Simulation summary

cerium platinum germanide CePt$_{4}$Ge$_{12}$ in Im-3, no. 204 / DFT-r2SCAN / density of states at the Fermi level with spin-orbit coupling 0.68 per eV per atom
YbPuGe$_{2}$O$_{7}$ in C2, no. 5 / DFT-r2SCAN / magnetic moment per atom 0.00 μ_B/atom
Ga2GeO5 in Cmcm / DFT-r2SCAN / elastic constant C$_{11}$ 302 GPa / elastic constant C$_{12}$ 166 GPa / elastic constant C$_{13}$ 184 GPa / elastic constant C$_{22}$ 335 GPa / elastic constant C$_{23}$ 95.0 GPa / elastic constant C$_{33}$ 350 GPa
iron nickel germanide Fe$_{2}$NiGe$_{2}$ in Pmma, no. 51 / DFT-r2SCAN / average QTAIM atomic volume of Fe 10.9 Å^3 / average QTAIM atomic volume of Ni 12.2 Å^3 / average QTAIM atomic volume of Ge 15.9 Å^3
Ba2Cd2As3 in C2/m / r2SCAN+rVV10 / electron DOS mass m$_{de}$ 0.41 mₑ / effective conduction band density of states (300 K) 6.6e+18 per cm³ / energy distance from the lowest conduction band to the next 0.42 eV / hole effective mass m$_{h}$* 0.42 mₑ / valence-band density-of-states effective mass 1.1 mₑ / effective density of states for holes at T = 300 K 2.9e+19 per cm³
LaCuFeO$_{4}$(O$_{2}$) in P1, no. 1 / DFT-HSE06 / calculated band gap 2.20 eV
barium hexafluoridoplatinate(IV) in R-3, no. 148 / DFT-r2SCAN / effective mass of conduction electrons within the a–b plane 4.9 mₑ / electron m* (∥ c) 3.3 mₑ
lithium cerium nitride Li$_{2}$CeN$_{2}$ in P-3m1, no. 164 / DFT-r2SCAN / incompressibility 118 GPa
cerium rhodium carbide CeRhC$_{2}$ in P4$_{3}$, no. 78 / DFT-r2SCAN / NN C–C separation 1.35 Å / nearest-neighbour Rh–C distance 2.05 Å / nearest-neighbour Ce–C distance 2.77 Å
Ba$_{2}$Mg(OH)$_{6}$ in P2$_{1}$/c, no. 14 / r2SCAN shifted to the HSE06 gap / energy at which direct absorption first reaches 1 per micrometre 6.53 eV / calculated absorption edge offset above E$_{g}$ 0.05 eV / energy at which direct absorption first reaches 10 per micrometre 7.51 eV / direct optical absorption coefficient α at λ = 589 nm 0.00 per μm / theoretical maximum power conversion efficiency of a 0.5 μm thick solar cell from direct absorption 0.0 %
SrFeRhAs2 in I-4m2 / DFT-r2SCAN / magnetic moment per atom 0.00 μ_B/atom
orthorhombic perovskite NaCoF$_{3}$ / r2SCAN+U / modulus of elasticity in shear 33.5 GPa / Young's modulus of elasticity 87.7 GPa / Poisson's ratio ν 0.31 / volumetric mass density 3.94 g/cm³ / bulk modulus 75.9 GPa / universal elastic anisotropy index 0.19
intermetallic Hf$_{3}$VZn$_{8}$ in R3m, no. 160 / DFT-r2SCAN / normalized volume derivative of the magnetic moment, (V/M)(dM/dV) 0.70 / bulk modulus 122 GPa
lanthanum aluminum silicide LaAlSi in I-4m2, no. 119 / DFT-r2SCAN / small-sphere absorption in water over the 400–700 nm range 16 μm²/μm³ / small-sphere absorption in water over the 700–1350 nm range 5.6 μm²/μm³
C$_{13}$H$_{16}$FN$_{5}$O$_{2}$S$_{2}$ in P-1, no. 2 / r2SCAN+rVV10 / electron DOS mass m$_{de}$ 11 mₑ / effective conduction band density of states (300 K) 9.7e+20 per cm³ / energy distance from the lowest conduction band to the next 0.00 eV / hole effective mass m$_{h}$* 24 mₑ / valence-band density-of-states effective mass 14 mₑ / effective density of states for holes at T = 300 K 1.3e+21 per cm³
C$_{15}$H$_{12}$CdN$_{4}$O$_{4}$ in P-1, no. 2 / r2SCAN+rVV10 / incompressibility 21 GPa
zinc gallium antimonide ZnGaSb$_{2}$ in I-42d, no. 122 / r2SCAN+rVV10 / unscreened intraband plasma energy 4.56 eV / minimum unscreened plasma energy over polarizations 4.45 eV / position of the lowest plasmon resonance 14.28 eV / percentage of solar radiation absorbed by an opaque slab 54 % / luminous transmittance of a 10 nm thick film 68 % / bandwidth of hyperbolic dispersion 0.00 eV
magnesium silver zinc antimonide MgAg$_{7}$Zn$_{2}$Sb$_{2}$ in Cmmm, no. 65 / DFT-r2SCAN / silver 4d density of states at the Fermi energy per eV per silver atom 0.039 / zinc 3d density of states at the Fermi energy per eV per zinc atom 0.011 / antimony 5s density of states at the Fermi energy per eV per antimony atom 0.029 / antimony 5p density of states at the Fermi energy per eV per antimony atom 0.58
barium lanthanum protactinium sulfide Ba$_{2}$LaPaS$_{6}$ in P2$_{1}$/c, no. 14 / r2SCAN+rVV10 shifted to the HSE06 gap / energy at which direct absorption first reaches 1 per micrometre 3.35 eV / calculated absorption edge offset above E$_{g}$ 0.12 eV / energy at which direct absorption first reaches 10 per micrometre 3.49 eV / direct optical absorption coefficient α at λ = 589 nm 0.00 per μm / theoretical maximum power conversion efficiency of a 0.5 μm thick solar cell from direct absorption 2.1 %
Sr$_{5}$As$_{2}$OSe in Cmc2$_{1}$, no. 36 / r2SCAN+rVV10 shifted to the HSE06 gap / n$_{a}$(589 nm) 2.76 / n$_{b}$(589 nm) 2.88 / refractive index n$_{c}$ at 589 nm 3.01
gold indium antimonide Au$_{3}$InSb$_{2}$ in I4/mmm, no. 139 / DFT-r2SCAN / Au 5d electron count per atom (filled states) 9.6 / centroid of the occupied Au 5d PDOS (E$_{F}$ = 0) -4.72 eV / In 5s electron count per atom (filled states) 1.5 / centroid of the occupied In 5s PDOS (E$_{F}$ = 0) -4.96 eV / In 5p electron count per atom (filled states) 1.8 / centroid of the occupied In 5p PDOS (E$_{F}$ = 0) -3.74 eV
hexagonal Rb$_{3}$Bi in P6$_{3}$/mmc, no. 194 / DFT-HSE06 / calculated E$_{g}$^dir 0.39 eV / calculated band gap with SOC 0.00 eV
barium palladium ruthenium oxide BaPdRuO$_{6}$ in P312, no. 149 / DFT-r2SCAN / average QTAIM atomic volume of Ba 25.6 Å^3 / average QTAIM atomic volume of Pd 11.0 Å^3 / average QTAIM atomic volume of Ru 9.6 Å^3 / average QTAIM atomic volume of O 14.6 Å^3
lanthanum bismuth selenide LaBiSe in I4/mmm, no. 139 / r2SCAN+rVV10 / L* (CIELAB colour) 66 / CIELAB a* 2 / b* coordinate in CIELAB colour space 3 / CIELAB chroma 3